Computed values

| compound | symmetry | theory | remark | energy of mixing from NaCl and NaBr in the Fm-3m structure [meV/atom] |
|---|---|---|---|---|
| cubic Na$_4$BrCl$_3$ | Pm$\bar{3}$m | HSE06 | doubtful: it includes the strain energy of another functional's geometry | 9.478 |